DFT results

Al2 C1 Te1 (space group R3m), neutral antisite Al on the Te sublattice (AlTe), calculated in a cell of 64 atoms / r2SCAN meta-GGA (remark: doubtful: the moment doesn't fit the electron count, so bands are partly filled on this k-mesh) / net spin magnetic moment per cell 0.500 Bohr magnetons / maximum site-projected spin moment 0.036 Bohr magnetons
C8 Ge1 Si7 (space group P3m1), Ga replacing Si (GaSi) (site 6 of 7), with 14.3% gallium / MS2 (remark: doubtful) / net spin magnetic moment per cell 0.309 Bohr magnetons / maximum site-projected spin moment 0.131 Bohr magnetons
HfZrTi2O8 (space group Pmm2), V substituting for Ti (site 1 of 2), 1 in 4 / DFT (PBE) / net spin magnetic moment per cell 1 Bohr magnetons / maximum site-projected spin moment 0.738 Bohr magnetons
Cl1 Cs2 F1 (space group R-3m), neutral missing F atom (VF), -1.2% biaxial strain in the (0001) plane of the ordered structure, 28-atom supercell / r2SCAN+D4 (remark: doubtful) / net spin magnetic moment per cell 0.000 Bohr magnetons / maximum site-projected spin moment 0.000 Bohr magnetons
Al3P2As (space group P3m1), Te substituting for As, 1 in 4 / PBE+D3(BJ) (remark: doubtful) / net spin magnetic moment per cell 0.103 Bohr magnetons / maximum site-projected spin moment 0.018 Bohr magnetons
wurtzite indium(III) phosphide, neutral missing In atom (VIn), calculated in a cell of 36 atoms / DFT (PBE) (remark: doubtful: the moment doesn't fit the electron count, so bands are partly filled on this k-mesh) / net spin magnetic moment per cell 1.5 Bohr magnetons / maximum site-projected spin moment 0.200 Bohr magnetons
Co3 F8 Li4 O1 (space group Cm), neutral missing Co atom (VCo) (site 1 of 3), calculated in a cell of 48 atoms / PBEsol+U / net spin magnetic moment per cell 26 Bohr magnetons / maximum site-projected spin moment 2.949 Bohr magnetons
Co4 Nb1 Ti1 (space group F-43m), Sn replacing Nb (SnNb), site fraction 1/4 / revPBE (remark: doubtful) / net spin magnetic moment per cell 7.057 Bohr magnetons
Al1 La1 O6 Y2 (space group R3), N replacing O (NO) (next to 1 Al, 1 La and 2 Y), with 16.7% nitrogen / WC / net spin magnetic moment per cell 1 Bohr magnetons / maximum site-projected spin moment 0.256 Bohr magnetons
InSb (space group P3m1), neutral In vacancy, 36-atom cell / DFT-LDA (remark: doubtful) / net spin magnetic moment per cell 0.001 Bohr magnetons / maximum site-projected spin moment 0.000 Bohr magnetons
stishovite (silicon dioxide) (space group P42/mnm), Ag replacing Si (AgSi), site fraction 1/8 / TPSS (remark: doubtful) / net spin magnetic moment per cell 0.500 Bohr magnetons / maximum site-projected spin moment 0.200 Bohr magnetons
Mg1 O3 Zn2 (space group P3m1), N replacing O (NO) (next to 3 Mg and 1 Zn), with 16.7% nitrogen / TPSS / net spin magnetic moment per cell 0.975 Bohr magnetons / maximum site-projected spin moment 0.700 Bohr magnetons
aluminum monosulfide (space group P63mc), I replacing S (IS) (site 1 of 4), site fraction 1/24 / PBE+D3(BJ) (remark: doubtful) / net spin magnetic moment per cell 0.371 Bohr magnetons / maximum site-projected spin moment 0.013 Bohr magnetons
Al2 Ga1 N3 (space group P3m1), neutral missing N atom (VN) (site 4 of 6), calculated in a cell of 48 atoms / DFT (PBE) (remark: doubtful) / net spin magnetic moment per cell 0.250 Bohr magnetons / maximum site-projected spin moment 0.015 Bohr magnetons
In1 O7 Sc1 Si2 (space group C2), Sn replacing In (SnIn), site fraction 1/4 / DFT (PBE) / net spin magnetic moment per cell 0.999 Bohr magnetons / maximum site-projected spin moment 0.389 Bohr magnetons
Li3CrO4 (space group Pmn21), F substituting for O (site 2 of 3), 6.25% F / DFT-LDA (remark: doubtful) / net spin magnetic moment per cell 5 Bohr magnetons
Al1 Li2 O4 V1 (space group Pmmn), neutral antisite vanadium on the Li sublattice, calculated in a cell of 32 atoms / DFT (PBEsol) / net spin magnetic moment per cell 10 Bohr magnetons / maximum site-projected spin moment 1.596 Bohr magnetons
Ca3 Ge1 S1 (space group Pnma), N replacing S (NS), with 12.5% nitrogen / r2SCAN meta-GGA (remark: doubtful: the moment doesn't fit the electron count, so bands are partly filled on this k-mesh) / net spin magnetic moment per cell 0.734 Bohr magnetons / maximum site-projected spin moment 0.054 Bohr magnetons
HfZr2TiO8 (space group P2), N substituting for O (site 2 of 4), 1 in 32 / r2SCAN+D3(BJ)-ATM / net spin magnetic moment per cell 1 Bohr magnetons / maximum site-projected spin moment 0.624 Bohr magnetons
Al3 Ga2 N6 Sc1 (space group Cm), neutral missing Ga atom (VGa) (site 1 of 2), calculated in a cell of 36 atoms / r2SCAN meta-GGA / net spin magnetic moment per cell 3 Bohr magnetons / maximum site-projected spin moment 0.518 Bohr magnetons
Be2Zn3Se2Te3 (space group Cm), neutral Be vacancy (next to 1 Se and 3 Te), 30-atom cell / DFT (PBE) (remark: doubtful) / net spin magnetic moment per cell 0.157 Bohr magnetons / maximum site-projected spin moment 0.013 Bohr magnetons
antifluorite potassium telluride, Sb replacing Te (SbTe), site fraction 1/8 / r2SCAN meta-GGA (remark: doubtful) / net spin magnetic moment per cell 1.001 Bohr magnetons
Ga1 In1 Se1 Te1 (space group P3m1), I replacing Te (ITe) (next to 3 Ga), site fraction 1/8 / DFT-LDA (remark: doubtful) / net spin magnetic moment per cell 0.010 Bohr magnetons / maximum site-projected spin moment 0.002 Bohr magnetons
rock-salt lithium hydride, neutral missing Li atom (VLi), calculated in a cell of 54 atoms / HSE06 hybrid DFT (remark: doubtful) / net spin magnetic moment per cell 0.250 Bohr magnetons / maximum site-projected spin moment 0.015 Bohr magnetons
Cr1 K1 P2 S7 (space group C2), As replacing S (AsS) (site 4 of 4), with 7.14% arsenic / DFT (PBE) / net spin magnetic moment per cell 5 Bohr magnetons / maximum site-projected spin moment 2.590 Bohr magnetons
Al1 In3 O6 (space group R3), neutral missing In atom (VIn) (site 1 of 3), calculated in a cell of 40 atoms / DFT (PBE) / net spin magnetic moment per cell 2.998 Bohr magnetons / maximum site-projected spin moment 0.356 Bohr magnetons
In1 Li1 O1 (space group P4/mmm), Co replacing Li (CoLi), with 25% cobalt / r2SCAN meta-GGA / net spin magnetic moment per cell 1.219 Bohr magnetons / maximum site-projected spin moment 1.269 Bohr magnetons
Ga1 In3 S1 Se3 (space group P3m1), Sb replacing Se (SbSe) (site 1 of 3), site fraction 1/12 / PBE+D3 (remark: doubtful) / net spin magnetic moment per cell 0.334 Bohr magnetons / maximum site-projected spin moment 0.166 Bohr magnetons
Ga1 N5 Sr6 (space group P63/mcm), C replacing N (CN) (3-fold site), site fraction 1/10 / r2SCAN+D3(BJ)-ATM / net spin magnetic moment per cell 1 Bohr magnetons / maximum site-projected spin moment 0.418 Bohr magnetons
In2Ga3YN6 (space group P3m1), C substituting for N (site 1 of 6), 16.7% C / r2SCAN meta-GGA (remark: doubtful) / net spin magnetic moment per cell 0.358 Bohr magnetons / maximum site-projected spin moment 0.177 Bohr magnetons
4H-zinc sulphide (space group P63mc), In replacing Zn (InZn) (site 1 of 2), with 6.25% indium / DFT (PBE) (remark: doubtful: the moment doesn't fit the electron count, so bands are partly filled on this k-mesh) / net spin magnetic moment per cell 0.667 Bohr magnetons / maximum site-projected spin moment 0.127 Bohr magnetons
chalcopyrite AgAlS2 (space group I-42d), Cd substituting for Al, 1 in 8 / r2SCAN meta-GGA / net spin magnetic moment per cell 0.948 Bohr magnetons / maximum site-projected spin moment 0.051 Bohr magnetons